DFT results

crystal  space group  case  theory  remark  result
intermetallic IrNi5(10-10)  P-62m, #189  film 15.0 angstroms in thickness  HSE06 hybrid DFT  doubtful  E_vac − EF 4.0 eV
Nb4Rh  R-3m  (0001) surface, 13.8 Å film  r2SCAN meta-GGA  -  electronic DOS in a window of about ±0.2 eV centered on the Fermi energy 0.929 states/eV per atom
intermetallic V7Co(100)  I4/mmm, #139  film 10.3 angstroms in thickness  HSE06 hybrid DFT  -  theoretical VBM–CBM gap 0.0 eV
Cu2MoCl6 (copper molybdenum chloride)  R3, #146  2D sheet, 1 monolayer  rVV10  -  magnetic moment 0.2 μ_B/atom
intermetallic V5Ir  Cmmm, #65  -  r²SCAN+rVV10  -  volume per atom 13 Å3/atom
In2BiS4  Imma  -  r2SCAN meta-GGA  -  electronic DOS in a window of about ±0.4 eV centered on the Fermi energy 0.255 states/eV per atom
Fr2TlTaO4 (francium thallium tantalum oxide)  Imm2, #44  neutral Tl_Ta center, 32-atom simulation cell  TASK  -  net spin magnetisation per cell 2 μB; largest atomic spin magnetic moment 0.457 μB
intermetallic Cr2FeAl(110)  F-43m, #216  film 6.0 angstroms in thickness  mBEEF  doubtful  theoretical VBM–CBM gap 0.0 eV
intermetallic IrIn6  P4/mmm, #123  Cd_In center (site 1 of 3), substitution level 1/24  DFT (PBEsol)  -  substitutional energy 0.0 eV
intermetallic Sr2Ag2In  P4/mbm, #127  -  HISS  -  theoretical VBM–CBM gap 0.0 eV
Ca3RhIn3Ge2 (calcium rhodium indium germanide)  P-62m, #189  -  r²SCAN+D3(BJ)  -  volume per atom 22 Å3/atom
intermetallic La3Ag3In  P-1, #2  Pb_Ag center (next to 1 Ag, 1 In and 7 La), substitution level 1/12  SevenNet-0 (machine-learned potential)  -  substitutional energy -0.8 eV